Task: estimate the r2SCAN+rVV10 result for an N atom (bonded to 2 C and Si, and to Al of the surface) of intact adsorbed SiH(NMe2)3 on amorphous Al2O3 surface at a coverage of 7.2 F atoms per nm² (areal coverage of 0.90 per square nanometer) (remark: one small patch, and a learned potential made the glass; the surface is metastable, as it has a lower form).
Answer: N-C bond distance 1.50 angstrom, N-Si bond distance 1.84 angstrom, bond length between adsorbate N and surface Al 2.02 angstrom and z coordinate relative to the highest non-hydrogen atom of the slab without adsorbate 0.4 angstrom

Task: estimate the r2SCAN+rVV10 result for an N atom (in C6H19N3Sb; bonded to 2 C and Sb; accepting an H bond from O) of reacted Sb(NMe2)3 (turned into C6H19N3Sb (with H from the slab, on O)) on α-cristobalite SiO2(101) with 4.9 single silanols per nm² (coverage 0.61 per nm²) (remark: other products may be lower).
Answer: N-C bond distance 1.46 angstrom, N-Sb bond distance 2.09 angstrom, H-bond distance as acceptor, measured to the H on the donor O 1.62 angstrom and z coordinate relative to the highest non-hydrogen atom of the slab without adsorbate 1.8 angstrom

Q: What does r2SCAN+rVV10 give for an N atom (in C8H20N2Si; bonded to 2 C and Si) of reacted SiH2(NEt2)2 (split into C8H20N2Si (on Ru) and 2 × H (on Ru)) on clean (0001) surface of ruthenium (areal coverage of 0.63 per square nanometer) (remark: other products may be lower)?
A: The N-C bond distance is 1.46 angstrom, the N-Si bond distance is 1.73 angstrom and the z coordinate relative to the highest non-hydrogen atom of the slab without adsorbate is 3.4 angstrom.

Task: estimate the r2SCAN+rVV10 result for an N atom (bonded to 2 C and Hf) of intact adsorbed HfCp(NMe2)3 on pristine (001) facet of C54-type TiSi2 (areal coverage of 0.64 per square nanometer) (remark: the thin slab distorts; the surface is metastable, as it has a lower form; partly dissociated, with a bond stretched by over 18%).
Answer: N-C bond distance 1.45 angstrom, N-Hf bond distance 2.10 angstrom and z coordinate relative to the highest non-hydrogen atom of the slab without adsorbate 4.5 angstrom

Q: What does r2SCAN give for interstitial N next to interstitial N in 4H-SiC (P63mc) (4H polytype, charge 0, C1 symmetry)?
A: The minimum N-C bond distance at the defect site is 1.431 angstrom, the 2nd shortest d(N–C) at the defect is 1.459 angstrom and the total spin magnetic moment is 0 μ_B.